Calculated properties

LAK on r²SCAN geometries gives an In atom (bonded to 5 O; to 6 O without the defect; 2.06 Å from the defect) at an O vacancy (charge +2; the missing O was bonded to 3 In; nearest metals In at 2.1 Å, In at 2.1 Å, In at 2.7 Å, Zn at 3.0 Å and In at 3.8 Å) in amorphous In-Zn mixed oxide with a molar In-to-Zn ratio of 5:1 (remark: such values missed their lab check, which had only other elements; a learned potential made the glass) a quadrupole coupling C_Q of ¹¹⁵In of 234 MHz.

LAK on r²SCAN geometries gives an In atom (bonded to 6 O; 2.93 Å from the defect) at an O vacancy holding two H (charge +2; as one H on metal and a hydroxyl; the missing O was bonded to 1 In and 2 Zn; nearest metals Zn at 1.7 Å, In at 2.1 Å, Zn at 2.5 Å, In at 3.4 Å and In at 3.5 Å) in amorphous In-Zn oxide (In:Zn = 2:1) (remark: such values missed their lab check, which had only other elements; a learned potential made the glass) a quadrupole coupling C_Q of ¹¹⁵In of -212 MHz.

HSE06 on r²SCAN geometries gives an In atom (bonded to 5 O; 3.29 Å from the defect) at an O vacancy (charge +2; the missing O was bonded to 4 In; nearest metals In at 2.2 Å, In at 2.4 Å, In at 2.7 Å, In at 2.7 Å and In at 3.3 Å) in amorphous In-Ga mixed oxide with a molar In-to-Ga ratio of 3:1 (remark: such values missed their lab check, which had only other elements; a learned potential made the glass; includes a lasting rearrangement of the glass) a quadrupole coupling C_Q of ¹¹⁵In of 155 MHz.

r2SCAN meta-GGA gives an In atom (bonded to 6 O; 2.99 Å from the defect) at interstitial H (charge +1; as a hydroxyl; nearest metals In at 2.7 Å, Zn at 2.7 Å, Zn at 2.8 Å, In at 2.8 Å and In at 2.9 Å) in a-InGaZnO (In:Ga:Zn = 4:1:1) (remark: such values missed their lab check, which had only other elements; a learned potential made the glass) a quadrupole coupling C_Q of ¹¹⁵In of -241 MHz and a field-gradient asymmetry η of 0.63.

LAK on r²SCAN geometries predicts that an In atom (bonded to 5 O; 2.51 Å from the defect) at interstitial H (charge +1; as a hydroxyl; nearest metals In at 2.5 Å, Ga at 2.5 Å, Ga at 2.7 Å, Ga at 3.1 Å and Ga at 3.1 Å) in amorphous In-Ga mixed oxide with a molar In-to-Ga ratio of 1:1 (remark: such values missed their lab check, which had only other elements; a learned potential made the glass; includes a lasting rearrangement of the glass) has a quadrupole coupling C_Q of ¹¹⁵In of 89 MHz.